First-principles data

Mg on Zr's site next to N on O's site in monoclinic ZrO2 (space group P21/c) (charge +2, spin 1/2, on the O site with 3 Zr at a mean 2.09 Å, about C1 symmetry, nucleus: Zr with 7 O at 2.04 to 2.47 Å, 3.54 Å from the atom with the most spin) was studied in r2SCAN on HSE06 geometries, where its ⁹¹Zr nuclear quadrupole coupling constant (NQCC) equals -47.6 MHz and its N↑ − N↓ in the atom's Voronoi cell equals 0.004 electrons.